Simulation summary

Within SevenNet-l3i5+D3(BJ) (machine-learned potential), hexagonal InGaTe2 in P-6m2 is found to have a bulk modulus of 27 GPa.

cubic silicon in Ia-3 was studied in PBE, where its bulk modulus equals 84 GPa. In experiments on Si (Ia-3), the bulk modulus is 117 GPa (Si-III (bc8), pressure derivative fixed at 5, compression).

Within MACE-MPA-0+D3(BJ) (machine-learned potential), InAlSe3 in R32 is found to have a bulk modulus of 70 GPa.

Within PET-OMat-S (machine-learned potential), rhombohedral Ru4GeSi3 in R3 is found to have a bulk modulus of 187 GPa.